DFT results

Task: estimate the optB88-vdW//r2SCAN+rVV10 result for MoCl5 adsorbed on a full inhibitor layer of butyl(dimethylamino)dimethylsilane (bound by SiMe2(nBu)(NMe2) + H* → SiC6H15* + C2H7N; 2.1 per nm²), less one molecule per cell, on amorphous SiO2 with 4.1 OH per nm² (1.45 nm² cell) (remark: not checked against measurements; one patch of a glass that a learned potential made; the slab has a lower form).
Answer: molecular adsorption energy (negative if bound) -0.91 eV